With DFT-PBEsol, we obtain for Ba2TiNbO6 (Fm-3m) (at 2 GPa) a cell volume per atom of 12.9 Å^3/atom.